| Compound | Space group | Theory | Result |
|---|---|---|---|
| orthorhombic InB₂N₃ | Fmm2 | r2SCAN+rVV10 | ρ 4.566 g/cm3; average nearest-neighbour interatomic distance 1.558 Å; a 6.284 Å; b-axis length 8.473 Å; cell parameter along the c axis 4.876 Å; average nearest-neighbor distance at the 3-coordinate In site 2.031 Å |
| monoclinic InGaO₃ | Cm | PBE | ρ 6.162 g/cm3; average nearest-neighbour interatomic distance 1.977 Å; a 12.53 Å; b-axis length 3.226 Å; cell parameter along the c axis 6.446 Å; β (conventional cell) 105.8 degrees |